Calculated properties

Task: estimate the PET-OMat-S (machine-learned potential) result for Mg3IrCu (space group Cmcm) (remark: without LO-TO splitting).
Answer: highest optical phonon frequency at Γ 307 cm⁻¹

Task: estimate the GGA-PBEsol result for Cs5AuAs2 (space group R-3m, no. 166) (remark: without LO-TO splitting).
Answer: highest optical phonon frequency at Γ 194 cm⁻¹

Task: estimate the GGA-PBEsol result for Mg2Pb2SnS5 (space group R-3m) (remark: without LO-TO splitting).
Answer: highest optical phonon frequency at Γ 319 cm⁻¹

Q: What does GGA-PBEsol give for SrBeSbH (space group P3m1, no. 156) (remark: without LO-TO splitting)?
A: The highest optical phonon frequency at Γ is 1464 cm⁻¹.

Task: estimate the rVV10 result for Hf2Pt3S7Se3 (space group Cm, no. 8) (remark: without LO-TO splitting).
Answer: highest optical phonon frequency at Γ 329 cm⁻¹

Q: What does EAM (force field) give for TaWMo2 (space group Immm, no. 71) (remark: without LO-TO splitting)?
A: The highest optical phonon frequency at Γ is 247 cm⁻¹.

Q: What does GGA-PBEsol give for Fe2CoPt (space group I-4m2, no. 119) (remark: without LO-TO splitting)?
A: The highest optical phonon frequency at Γ is 285 cm⁻¹.

Q: What does PET-OMat-S (machine-learned potential) give for AgSbSe3 (space group C2/m, no. 12) (remark: without LO-TO splitting)?
A: The highest optical phonon frequency at Γ is 262 cm⁻¹.

Q: What does MACE-MPA-0 (machine-learned potential) give for CoNi4 (space group I4/m, no. 87) (remark: without LO-TO splitting)?
A: The highest optical phonon frequency at Γ is 254 cm⁻¹.

Task: estimate the GGA-PBEsol result for Co2Ni3 (space group R-3m, no. 166) (remark: without LO-TO splitting).
Answer: highest optical phonon frequency at Γ 300 cm⁻¹

Q: What does MACE-MPA-0 (machine-learned potential) give for Ti3Pd2 (space group P4/mmm, no. 123) (remark: without LO-TO splitting)?
A: The highest optical phonon frequency at Γ is 256 cm⁻¹.

Task: estimate the GGA-PBEsol result for ZrIr2In (space group I4/mmm) (remark: without LO-TO splitting).
Answer: highest optical phonon frequency at Γ 222 cm⁻¹

Q: What does MACE-MPA-0 (machine-learned potential) give for MgYPdAg (space group F-43m, no. 216) (remark: without LO-TO splitting)?
A: The highest optical phonon frequency at Γ is 184 cm⁻¹.

Task: estimate the GGA-PBEsol result for K4InBr5 (space group I4/m, no. 87) (remark: without LO-TO splitting).
Answer: highest optical phonon frequency at Γ 121 cm⁻¹

Q: What does rVV10 give for RhTeBr (space group P2_1/m, no. 11) (remark: without LO-TO splitting)?
A: The highest optical phonon frequency at Γ is 214 cm⁻¹.

Task: estimate the PET-OMat-S (machine-learned potential) result for Cr2Hf2C3 (space group C2/m, no. 12) (remark: without LO-TO splitting).
Answer: highest optical phonon frequency at Γ 722 cm⁻¹